DFT results

When zircon-type NdVO4 is calculated with r2SCAN meta-GGA, the crystallographic density Dx is 4.93 g/cm^3 and the energy relative to competing phases is -252 meV atom⁻¹.
We ran r2SCAN meta-GGA on YRu2RhB2 (space group Cmmm, No. 65) and found that its crystallographic density Dx is 8.81 g/cm^3, its energy relative to competing phases is 4 meV atom⁻¹, its atomisation energy per atom is 6.37 eV/atom and its electronic density of states at the Fermi level N(EF) is 0.52 per eV per atom.
When ZrO(SO4) (space group C2/c) is calculated with r2SCAN+D4, the crystallographic density Dx is 3.56 g/cm^3 and the energy relative to competing phases is 54 meV atom⁻¹.
When KTh2Se4S2 (space group Immm, No. 71) is calculated with r2SCAN+rVV10, the crystallographic density Dx is 5.96 g/cm^3, the energy relative to competing phases is -16 meV atom⁻¹, the atomisation energy per atom is 5.18 eV/atom and the electronic density of states at the Fermi level N(EF) is 0.07 per eV per atom.
When Li2Ca3C4 (space group I4/mmm) is calculated with r2SCAN meta-GGA, the crystallographic density Dx is 2.12 g/cm^3, the energy relative to competing phases is 140 meV atom⁻¹, the atomisation energy per atom is 4.50 eV/atom and the electronic density of states at the Fermi level N(EF) is 0.35 per eV per atom.
When K2Zn6O7 (space group C2/m, No. 12) is calculated with r2SCAN meta-GGA, the crystallographic density Dx is 4.60 g/cm^3, the energy relative to competing phases is 67 meV atom⁻¹ and the atomisation energy per atom is 3.57 eV/atom.
When Li2TlLuO4 (space group P21/m, No. 11) is calculated with r2SCAN meta-GGA, the crystallographic density Dx is 7.92 g/cm^3, the energy relative to competing phases is 4 meV atom⁻¹ and the atomisation energy per atom is 4.84 eV/atom.
When BaGa2Si2O8 (space group C2/c, No. 15) is calculated with r2SCAN meta-GGA, the crystallographic density Dx is 3.99 g/cm^3, the energy relative to competing phases is 10 meV atom⁻¹ and the atomisation energy per atom is 5.84 eV/atom.